Simulation summary

| Crystal | Space group | Case | Theory | Remark | Result |
|---|---|---|---|---|---|
| chalcopyrite cadmium tin diarsenide (101) | - | terminated by a half-occupied layer of Cd over As and Sn | r²SCAN+rVV10 | - | vacuum work function 4.94 eV |
| NaCl-type lanthanum monophosphide | - | Zr substitutional on La (ZrLa) | r²SCAN+rVV10 with HSE06 band edges | - | (+/0) CTL above the VBM 0.12 eV; donor ionization energy (+/0) 0.00 eV |
| MgGa2SiN4 | I-42m | (102) surface, ending in MgGa2SiN4 over MgGa2SiN4 | r2SCAN meta-GGA | - | surface relaxation Δz of the outer N atoms (relative to the slab center, outward positive) 0.01 angstrom; surface relaxation Δz of the outer Si atoms (relative to the slab center, outward positive) -0.31 angstrom; surface relaxation Δz of the outer Ga atoms (relative to the slab center, outward positive) -0.22 angstrom; surface relaxation Δz of the outer Mg atoms (relative to the slab center, outward positive) 0.03 angstrom |
| Al₂GaSb₃ | Cc, No. 9 | interstitial H atom (Hᵢ) | HSE06 hybrid DFT | - | (+/-) CTL above the VBM 0.61 eV; (+/-) CTL below the CBM 0.98 eV |
| beta-plumbous oxide | Pbcm, No. 57 | Pb self-interstitial (Pbᵢ) | r²SCAN+rVV10 with HSE06 band edges | further charges may be stable | (+/0) CTL above the VBM 2.13 eV; donor ionization energy (+/0) 0.83 eV |
| ordered MgSe₀.₈S₀.₂ | Immm, No. 71 | S vacancy (VS) | r²SCAN with HSE06 band edges | further charges may be stable | PL FWHM (300 K, hole capture, initial charge +1) 0.48 eV |
| trisilicon tetranitride (Si₃N₄) | P6₃/m, No. 176 | interstitial Be diffusion, β-phase, q=+2 | HSE06 hybrid DFT | - | [0 0 1] migration barrier 0.42 eV |
| barium iron arsenide (BaFe₂As₂) | I4/mmm, No. 139 | (101) surface plane, terminated by As over Fe | r2SCAN meta-GGA | - | surface energy per unit area 0.91 J/m2 |
| ordered ZnTe₀.₅Se₀.₅ | P3m1, No. 156 | neutral Zn vacancy (VZn), site 1b at 1/3 2/3 0.47, Zn-rich | r²SCAN+rVV10 | - | defect formation energy 2.22 eV |
| BaSi7N10 | Pc | S on N's site, site 2a at 0.22 0.16 0.34 | HSE06 hybrid DFT | - | (+/0) CTL above the VBM 4.06 eV; donor ionization energy (+/0) 1.21 eV; acceptor ionization energy (0/-) 4.20 eV; (0/-) CTL below the CBM 1.08 eV |
| Lu₂O₄ | C2/m, No. 12 | N substitutional on O (NO), site 4i at 0.4 0 0.55 | r²SCAN with HSE06 band edges | - | unpaired electron count at charge +1 2; unpaired electron count at charge 0 1; unpaired electron count at charge -1 0.00 |
| barium bismuth oxide (BaBiO₃) | Pm3̄m, No. 221 | (210) surface plane, terminated by a half-occupied layer of BiO₂ over BaO | r2SCAN meta-GGA | - | vacuum work function 4.18 eV |
| GST-124 (GeSb₂Te₄) | R3m, No. 160 | Sn substitutional on Sb (SnSb), site 3a at 0 0 0.57 | r²SCAN+rVV10 with HSE06 band edges | - | acceptor ionization energy (0/-) 0.00 eV; (0/-) CTL below the CBM 0.40 eV |
| Ca4MnF10 | R-3m | (10-11) surface, ending in F over F, Ca, F, Ca, F, F and Mn, from the bulk band edges | r²SCAN+U | - | valence band maximum below the vacuum level 7.49 eV |
| yttrium aluminium garnet (Y₃Al₅O₁₂) | - | interstitial Co diffusion, garnet, q=0, unpaired electrons: 1 | RPA+ on r²SCAN's orbitals | this method missed its lab check | barrier to long-range migration in 3D 0.36 eV |
| O₆Y₃Zr (213̄4) | R3̄, No. 148 | terminated by Y over YO₂, Y and Zr₂O₈, from the bulk band edges | r2SCAN meta-GGA | - | valence band maximum below the vacuum level 3.02 eV |